{"compound": "ScNbO4 (scandium niobate)", "space_group": "Pnc2", "method": "r²SCAN", "volume per atom [A^3/atom]": 11.7}
{"compound": "Li2MgSi", "space_group": "P63mc", "method": "r²SCAN", "maximum zone-center phonon frequency without the nonanalytic correction [cm^-1]": 452, "wavenumber of the softest optical phonon [cm^-1]": 123, "rms vibrational wavenumber [cm^-1]": 286}
{"compound": "NiCr2Se2S2", "space_group": "C2/m", "method": "r²SCAN+rVV10", "ΔE_f [eV per atom]": -0.79}
{"compound": "Ge(NH2)2", "space_group": "Cmc21", "method": "GLLB-SC", "electronic band gap (DFT, GLLB-SC) [eV]": 1.86}
{"compound": "NaFeAs (sodium iron arsenide)", "space_group": "P4/nmm", "method": "r²SCAN", "computed min. direct gap [eV]": 0.63}
{"compound": "CuPt-type InGaAs2", "method": "r²SCAN+rVV10", "crystallographic density D_x [g cm⁻³]": 5.49, "decomposition energy (negative if stable) [meV per atom]": 34, "atomisation energy per atom [eV per atom]": 3.32}
{"compound": "CdInGaSe4", "space_group": "I-4", "method": "r²SCAN", "volume per atom [A^3/atom]": 27.4}
{"compound": "HgZn(AsO4)(OH)", "space_group": "Pnma", "method": "r²SCAN+rVV10", "net magnetization [Bohr magnetons per atom]": 0.00}
{"compound": "ScGa(CN2)3", "space_group": "P-6c2", "method": "r²SCAN, of the electrons alone, at long wavelengths", "real part of the refractive index": 2.024, "birefringence": 0.758}
{"compound": "Ag2HgAl2Se5", "space_group": "Cm", "method": "r²SCAN", "net magnetization [Bohr magnetons per atom]": 0.00}
{"compound": "Ti3B4Sb", "space_group": "P-6m2", "method": "GGA-PBEsol", "e-ph-limited resistivity at 300 K, minimised over current direction [μΩ-cm]": 14.51, "ratio of the largest to the smallest principal resistivity": 2.55, "ρ_ph(77 K) from Ziman's resistivity formula [μΩ-cm]": 2.30, "phonon-limited TCR at 300 K [% per K]": 0.41, "Drude relaxation time at 300 K [fs]": 16.6, "plasma frequency (PBEsol) [eV]": 4.03}
{"compound": "ThBr2Cl2", "space_group": "C2/m", "method": "r²SCAN+rVV10", "crystallographic density D_x [g cm⁻³]": 4.63, "decomposition energy (negative if stable) [meV per atom]": 46, "atomisation energy per atom [eV per atom]": 4.62}